| Formula | System | Functional | Remark | Transition-state energy relative to the initial state, excluding zero-point energy [eV] |
|---|---|---|---|---|
| outward diffusion of N at the Si-terminated C54-TiSi2(111) surface | axes a < b < c, 1.5 N atoms/nm², from its most stable site 2.15 to 4.3 Å deep to that up to 2.15 Å deep | RPBE on rescaled rev-vdW-DF2 geometries | not checked against measurements; the clean surface is partly reconstructed; not the effective barrier, as the route passes a lower minimum that would trap the atom | 0.46 |